DFT results

| formula | symmetry | method | result | lab value |
|---|---|---|---|---|
| Al8C3N4 | R-3m | DFT (PBEsol) | PBEsol orientation-averaged coefficient of linear thermal expansion α at 300 K in the full quasiharmonic approximation 4.4 ppm/°C; PBEsol percentage of the other modes' thermal expansion cancelled at 300 K by phonons that stiffen on expansion 4 % | - |
| Nb₆Zr₃Ge₂C₇ | #166 | DFT (PBEsol) | PBEsol orientation-averaged coefficient of linear thermal expansion α at 300 K in the full quasiharmonic approximation 6.4 ppm/°C; PBEsol percentage of the other modes' thermal expansion cancelled at 300 K by phonons that stiffen on expansion 0.0 % | - |
| IrGe | #62 | DFT (PBEsol) | PBEsol orientation-averaged coefficient of linear thermal expansion α at 300 K in the full quasiharmonic approximation 8.3 ppm/°C; PBEsol percentage of the other modes' thermal expansion cancelled at 300 K by phonons that stiffen on expansion 15 % | - |
| OsThPO | #129 | PBEsol, fully quasi-harmonic | PBEsol orientation-averaged coefficient of linear thermal expansion α at 300 K in the full quasiharmonic approximation 7.1 ppm/°C | - |
| Ir₃Rh₆Ti | #12 | DFT (PBEsol) | PBEsol orientation-averaged coefficient of linear thermal expansion α at 300 K in the full quasiharmonic approximation 8.1 ppm/°C; PBEsol percentage of the other modes' thermal expansion cancelled at 300 K by phonons that stiffen on expansion 0.0 %; mean linear CTE mismatch vs 8 × 10⁻⁶/K (300–1000 K, PBEsol) 0.2 ppm/°C | - |
| Y₂CH₂ | #164 | PBEsol, fully quasi-harmonic | PBEsol orientation-averaged coefficient of linear thermal expansion α at 300 K in the full quasiharmonic approximation 8.2 ppm/°C | - |
| LaY3 | Pm-3m | DFT (PBEsol) | PBEsol orientation-averaged coefficient of linear thermal expansion α at 300 K in the full quasiharmonic approximation 9.7 ppm/°C; PBEsol percentage of the other modes' thermal expansion cancelled at 300 K by phonons that stiffen on expansion 0.0 % | - |
| Al₉Si | #83 | DFT (PBEsol) | PBEsol orientation-averaged coefficient of linear thermal expansion α at 300 K in the full quasiharmonic approximation 26.5 ppm/°C; PBEsol percentage of the other modes' thermal expansion cancelled at 300 K by phonons that stiffen on expansion 0.0 %; mean linear CTE mismatch vs 21 × 10⁻⁶/K at 300 K (PBEsol) 1.9 ppm/°C | - |
| IrZr₃Te₃ | #176 | DFT (PBEsol) | PBEsol orientation-averaged coefficient of linear thermal expansion α at 300 K in the full quasiharmonic approximation 5.9 ppm/°C; PBEsol percentage of the other modes' thermal expansion cancelled at 300 K by phonons that stiffen on expansion 26 % | - |
| Sn₇In | #215 | DFT (PBEsol) | PBEsol orientation-averaged coefficient of linear thermal expansion α at 300 K in the full quasiharmonic approximation 5.5 ppm/°C; PBEsol percentage of the other modes' thermal expansion cancelled at 300 K by phonons that stiffen on expansion 47 % | - |
| NbB₂ | #166 | PBEsol, fully quasi-harmonic | PBEsol orientation-averaged coefficient of linear thermal expansion α at 300 K in the full quasiharmonic approximation 4.8 ppm/°C | NbB2 (P6/mmm): linear thermal expansion coefficient = 8 10⁻⁶/K (300 to 1300 K) |
| cubic Laves phase Al₂Yb | - | PBEsol, fully quasi-harmonic | PBEsol orientation-averaged coefficient of linear thermal expansion α at 300 K in the full quasiharmonic approximation 15.6 ppm/°C | - |
| ReWO₆ | #225 | DFT (PBEsol) | PBEsol orientation-averaged coefficient of linear thermal expansion α at 300 K in the full quasiharmonic approximation 0.8 ppm/°C; PBEsol percentage of the other modes' thermal expansion cancelled at 300 K by phonons that stiffen on expansion 75 %; PBEsol thermal pressure slope ΔPth/ΔT in the range 300–1000 K 1.40 MPa/K | - |
| NiMnGdB₆ | #44 | DFT (PBEsol) | PBEsol orientation-averaged coefficient of linear thermal expansion α at 300 K in the full quasiharmonic approximation 6.7 ppm/°C; fraction of the positive contribution to thermal expansion canceled by modes with negative Grüneisen parameters at 300 K (PBEsol) 0.0 % | - |
| Zn₂Cu₃Li | #164 | DFT (PBEsol) | PBEsol orientation-averaged coefficient of linear thermal expansion α at 300 K in the full quasiharmonic approximation 22.9 ppm/°C; fraction of the positive contribution to thermal expansion canceled by modes with negative Grüneisen parameters at 300 K (PBEsol) 0.0 % | - |
| C14 Al₂Hf | - | DFT (PBEsol) | PBEsol orientation-averaged coefficient of linear thermal expansion α at 300 K in the full quasiharmonic approximation 10.3 ppm/°C; PBEsol percentage of the other modes' thermal expansion cancelled at 300 K by phonons that stiffen on expansion 0.0 % | - |
| Lu2Ni3B6 | Cmmm | DFT (PBEsol) | PBEsol orientation-averaged coefficient of linear thermal expansion α at 300 K in the full quasiharmonic approximation 7.9 ppm/°C; PBEsol percentage of the other modes' thermal expansion cancelled at 300 K by phonons that stiffen on expansion 0.0 % | - |
| LiGe | #88 | DFT (PBEsol) | PBEsol orientation-averaged coefficient of linear thermal expansion α at 300 K in the full quasiharmonic approximation 22.4 ppm/°C; PBEsol percentage of the other modes' thermal expansion cancelled at 300 K by phonons that stiffen on expansion 0.0 %; squared average CLTE at 300 K multiplied by the bulk modulus at 0 K (DFT-PBEsol) 17.7 J/(m³ K²) | - |
| B2 WTa | - | PBEsol, fully quasi-harmonic | PBEsol orientation-averaged coefficient of linear thermal expansion α at 300 K in the full quasiharmonic approximation 5.5 ppm/°C | - |
| Cd₃Tm | #63 | PBEsol, fully quasi-harmonic | PBEsol orientation-averaged coefficient of linear thermal expansion α at 300 K in the full quasiharmonic approximation 19.6 ppm/°C | - |
| Th2OsGe2 | C2/m | PBEsol, fully quasi-harmonic | PBEsol orientation-averaged coefficient of linear thermal expansion α at 300 K in the full quasiharmonic approximation 11.5 ppm/°C | - |
| Ga2Al4Si5P5 | R3m | DFT (PBEsol) | PBEsol orientation-averaged coefficient of linear thermal expansion α at 300 K in the full quasiharmonic approximation 2.2 ppm/°C; PBEsol percentage of the other modes' thermal expansion cancelled at 300 K by phonons that stiffen on expansion 57 % | - |
| TiZr₂NaN₄ | #65 | DFT (PBEsol) | PBEsol orientation-averaged coefficient of linear thermal expansion α at 300 K in the full quasiharmonic approximation 9.9 ppm/°C; PBEsol percentage of the other modes' thermal expansion cancelled at 300 K by phonons that stiffen on expansion 0.0 % | - |
| ScCuGe | P-62m | DFT (PBEsol) | PBEsol orientation-averaged coefficient of linear thermal expansion α at 300 K in the full quasiharmonic approximation 13.1 ppm/°C; PBEsol percentage of the other modes' thermal expansion cancelled at 300 K by phonons that stiffen on expansion 0.0 % | - |